Simulation summary

Task: estimate the TASK result for an N dangling bond (backed by two Ga and one Al) with added F near the interface of Si3N4 on the polar faces of Al0.25Ga0.75N (1.0 Å into the Al0.25Ga0.75N from interface 2, the N face, (000-1), of Al0.25Ga0.75N against Si3N4) (remark: one site in one model; shallow levels aren't counted; a lower structure may be missing; the passivant doesn't stay bonded at the defect; the defect moves or rebonds away from this site; a nearby site is lower; a lower state of another sort isn't counted; its depth differs with its charge).
Answer: stable charge state at the VBM of Al0.25Ga0.75N 0.00 e and lowest-energy charge state with the Fermi level at the Al0.25Ga0.75N CBM -2 e

Task: estimate the LAK on r²SCAN geometries result for an O atom (bonded to 3 Ga; 3.05 Å from the defect) at an O vacancy with one H 2.2 Å away (charge -1; as H on metal; the missing O was bonded to 3 Ga; the metals nearest to the vacant site are Ga at 1.6 Å, Ga at 1.6 Å, Ga at 2.5 Å, Ga at 3.2 Å and Ga at 3.3 Å) in amorphous In-Ga-Zn-O (In:Ga:Zn = 1:3:2) (remark: such values missed their lab check; a learned potential made the glass; metals trap two of the electrons, and in HSE06 such forms are almost never as stable as charge +1).
Answer: ¹⁷O NMR quadrupolar coupling parameter C_Q 5.20 MHz

Q: What does ωB97M-V//ωB97X-D3(BJ) give for the gas-phase oxidative addition Pt(CH3)2(cod) + HF → PtH(CH3)2(cod)F (cod: 1,5-cyclooctadiene) (remark: this method missed its lab check on activation energies; a far lower saddle may exist)?
A: The enthalpy of the singlet transition state relative to the separated reactants at 298 K is 174.4 kJ mol⁻¹.

Q: What does r²SCAN on r²SCAN+rVV10 geometries give for a surface Ir atom (bonded to 9 Ir, and to W of the adsorbate; level with the adsorbate-free surface's top heavy atom) beside the adsorbed product of the step W(CO)6 → W(CO)5* + CO* on pristine iridium (111) substrate (at a coverage of 0.98/nm²) (remark: the product may have lower forms)?
A: The Q_Bader of Ir (ground state) is -0.24 e and the Bader charge on Ir in the core-hole state, including the charge of the hole is -0.38 e.

Task: estimate the RPBE on r²SCAN geometries result for amorphous Ir45Ta55 with one Ir atom replaced by Mg (avg. over sites) (remark: not checked against measurements; a learned potential made the glass; only 2 sites gave a value).
Answer: E_sub with μ_Mg and μ_Ir set to the bulk elements 1.27 eV

Task: estimate the r²SCAN ΔSCF on r²SCAN+rVV10 geometries result for a surface Al atom (bonded to 3 N, and to Cl of the adsorbate; 1.7 Å below the adsorbate-free surface's top heavy atom) beside reacted SiMe3Cl (split into C3H9Si (on F) and Cl (on Al)) on (0001)-oriented AlN with three-quarters of a monolayer of fluorine atoms, referenced to the topmost aluminum layer (at a coverage of 1.00/nm²) (remark: its lab check passed, but had no case like this; the slab has an unscreened polarization field; the slab's own field lowers the top's lines by roughly 0.55 eV against the substrate's; its calibration, in a metal, may not carry over; other products may be lower).
Answer: binding energy E_b of the aluminum 2p3/2 level with respect to the vacuum level of the surface without adsorbates (calibrated to one measured line) 79.95 eV

Q: What does LAK on r²SCAN geometries give for an O atom (bonded to 2 In, 1 Ga and 1 Zn; 3.42 Å from the defect) at an O vacancy with one H 3.9 Å away (charge +1; as H on metal; the missing O was bonded to 1 In and 3 Zn; the metals nearest to the vacant site are Zn at 2.0 Å, Zn at 2.1 Å, Zn at 2.4 Å, In at 2.5 Å and In at 3.0 Å) in amorphous In-Ga-Zn-O (In:Ga:Zn = 3:1:1) (remark: such values missed their lab check; a learned potential made the glass)?
A: The ¹⁷O NMR quadrupolar coupling parameter C_Q is 2.28 MHz.

Q: What does DFT-r2SCAN give for an In atom (bonded to 6 O; to 5 O without the defect; 3.83 Å from the defect) at interstitial H (charge -1; as H on metal; nearest metals In at 1.8 Å, In at 1.9 Å, Zn at 2.6 Å, In at 3.2 Å and Zn at 3.5 Å) in amorphous In-Zn oxide (In:Zn = 2:1) (remark: not checked against measurements; a learned potential made the glass; usually not the lowest form at this charge; without the cell's charged background, about 0.2 eV higher per unit of positive charge; with the core hole its sign may differ)?
A: The initial-state In 1s core-level binding energy shift relative to the In average in the defect-free film is -0.32 eV and the initial-state In 1s core-level binding energy shift relative to the same atom in the defect-free structure is -0.34 eV.

Task: estimate the r²SCAN on PBEsol geometries result for In_W at the 71° mixed 1/2⟨111⟩ dislocation in cubic W [Im-3m, No. 229] (1/2⟨111⟩(110) slip system, dislocation line along ⟨111⟩, one defect every 8.2 Å along the dislocation) (remark: this method missed its lab check).
Answer: defect–dislocation binding energy, positive for attraction 1.20 eV

Task: estimate the RPBE//r²SCAN+rVV10 result for the removal of one surface atom as Rh(g) on clean Rh(100) surface after uptake of 10.5 S atoms/nm² (1.15 nm² slab cell) (remark: not checked against measurements; a rebuilt layer, which a real surface needn't reach; an upper bound; r2SCAN+rVV10's magnetism here may be an artefact).
Answer: removal energy of the most easily removed site found, with surface species providing any ligands 5.47 eV

Q: What does TASK give for Al on Ga's site near the interface of amorphous SiO2 on β-Ga2O3(-201) (distance into β-Ga2O3 from interface 1: 2.5 Å) (remark: one site in one model; one charge is only metastable; the same calculation in HSE06 missed its lab check)?
A: The (+1/0) trap energy level above the β-Ga2O3 valence band (E_T − E_V) is -0.13 eV.

Task: estimate the PBEsol on rescaled r²SCAN geometries result for a substrate-free layer, 2.91 nm thick, parallel to the (10-10) plane of trigonal Cu2Al3 [P-3m1, No. 164] (25-layer slab, Al-terminated on both sides) (remark: not checked against measurements).
Answer: energy per atom relative to the bulk crystal at 0 K (excess atoms referenced to Al metal) 0.087 eV/atom and excess energy normalised by nominal surface area (T = 0 K, extra atoms referred to aluminum metal) 1.40 J/m2

Task: estimate the PBEsol on r²SCAN geometries result for amorphous MoN with one Mo atom replaced by In (avg. over sites) (remark: not checked against measurements; a learned potential made the glass; only 2 sites gave a value; sites were chosen for an easy hop of the host's atom).
Answer: binding energy with an adjacent molybdenum vacancy, positive when binding is favorable 1.11 eV

Q: What does harmonic transition-state theory on rev-vdW-DF2 give for the reaction Hf(CH3O)(MeCp)2(CH3)* → Hf(cyclo[C(CH2)CHCHCHCH])(CH3O)(MeCp)(CH3)* + H* on Hf/N-terminated HfN(100) (remark: this method missed its lab check on barriers; an adsorbate's ring lies on the surface, and has nearly left its metal)?
A: The log10 k_b (s⁻¹ per site, unit coverages) at 300 °C is -6.0.

Task: estimate the r²SCAN with a full core hole result for an O atom (neighbours Ga at 1.90 Å (which has 4 O), In at 2.13 Å (5 O), In at 2.23 Å (6 O), In at 2.43 Å (6 O)) in InGaZnO4 in a low-density amorphous state at 4.75 g/cm³ (quenched configuration 8, free of defects, after an energy-lowering rearrangement, broadening width 1 eV, measured ZnO peak used as the energy calibration standard) (remark: such values missed their lab check; a learned potential made the glass).
Answer: O K-edge absorption onset at a cross section of 0.25 Mb 531.95 eV, centroid energy of the O K-edge absorption spectrum between 528 and 548 eV 538.51 eV, O K-edge XAS peak position (1st of 4 peaks) 533.5 eV, E_peak (O K-edge XAS, 2nd of 4 peaks) 534.6 eV, photon energy at the 3rd of 4 O K-edge absorption maxima 539.9 eV and photon energy of the 4th of 4 absorption maxima at the oxygen K edge 546.4 eV

Task: estimate the r²SCAN+rVV10 result for InMe3 adsorbed on bare Nb(110) (coverage 0.81 per nm², intact) (remark: at best metastable, as a reacted form is lower in r2SCAN+rVV10).
Answer: net Bader charge of the adsorbate -0.86 e and ΔWF on adsorption -0.47 eV